rhombohedral BaTiO3 [R3m], at 4 GPa
functional: PET-OMAD-S (machine-learned potential)
G_VRH: 68.64 GPa
Hill Young's modulus E_H: 176.5 GPa
elastic stiffness coefficient c11: 288.8 GPa
elastic stiffness coefficient c12: 88.12 GPa
elastic stiffness coefficient c13: 52.27 GPa
elastic stiffness coefficient c33: 275.4 GPa
experimental value: BaTiO3 (P4mm) at ambient pressure: Young's modulus = 110 GPa (ceramic, poled); BaTiO3 (tetragonal, P4mm) at ambient pressure: shear modulus = 67 GPa (polycrystal, 293 K)

CsRbCaFI3 [#44]
functional: PET-MAD-S 1.6 (machine-learned potential)
G_VRH: 8.05 GPa
Hill Young's modulus E_H: 20.89 GPa
VRH Poisson's ratio: 0.298
polycrystalline longitudinal sound velocity: 2.676 km s⁻¹
polycrystalline transverse sound velocity: 1.435 km s⁻¹
Debye temperature from elastic constants: 139.6 K